Computed values

We ran r2SCAN-D4//PBE0-D3(BJ) on the gas-phase reaction SiCl(OMe)3 → Si(OMe)3 + Cl and found that its bond dissociation enthalpy at 298 K is 490.8 kJ/mol.
We ran r2SCAN-D4//ωB97X-D3(BJ) on the dissociative (e,2e) reaction of gas-phase TaH2Cl leading to neutral TaH2 and the Cl⁺ ion (remark: not checked against measurements; a ground state's spin is unsure) and found that its thermochemical onset at 0 K is 18.30 eV.
We ran LAK on r2SCAN geometries on gallium-doped 3C-SiC (F-43m) with [Ga_Si] = 4.5×10²⁰ cm⁻³ (0.926% of that sublattice) (periodic array of neutral dopants, at the undoped r2SCAN lattice, no spin-orbit coupling) (remark: not checked against measurements) and found that its VBM shift upon doping, with host-core alignment is 0.078 eV, its Bloch spectral weight of the VB edge is 82 %, its fraction of the valence band edge state on gallium is 3.5 %, its CBM shift upon doping, with host-core alignment is 0.031 eV, its Bloch spectral weight of the CB edge is 99 % and its proportion of the CBM wavefunction residing on Ga is 0.5 %.
When the reaction Ca* + Hacac(g) → Ca(acac)* + H* (on O) at a top Ca atom (originally bonded to 5 O) on CaO (100) surface, no adsorbates (1.37 nm² cell) is calculated with r2SCAN+rVV10 (remark: not checked against measurements), the reaction energy for uptake of the ligand is -2.23 eV.
We ran r2SCAN+rVV10 on hydroxylated rutile SnO2(110), with 4.7 terminal OH and 4.7 bridging OH per nm², after replacing 0.8 OH per nm² by F (1.29 nm² cell) (remark: sensitive to the slab's thickness) and found that its number of cleaved back bonds in the supercell is 0.0.
When the gas-phase dissociation GeH2(AsH3) → GeH(AsH3) + H is calculated with CCSD(T)//ωB97X-D3(BJ) (remark: not checked against measurements), the 0 K bond dissociation energy is 2.95 eV.
When the process C2H5(g) + e⁻ → CH3CH⁺(g, rearranged) + H(g) + 2e⁻ (parent molecule: ethyl radical) is calculated with r2SCAN-D4//ωB97X-D3(BJ) (remark: not checked against measurements), the thermochemical onset at 0 K is 11.93 eV.
When Sn substituting for one Mo atom 2.3 Å beneath the stepped Mo(321) surface is calculated with RPBE on rescaled rev-vdW-DF2 geometries (remark: the same calculation in rev-vdW-DF2 missed its lab check on pure metals), the formation energy of substitutional Sn on the Mo site (relative to bulk solid α-Sn and Mo) is 1.05 eV and the solute segregation energy (zero at the corresponding site 4.0 Å deep, negative where this site is more stable) is 0.22 eV.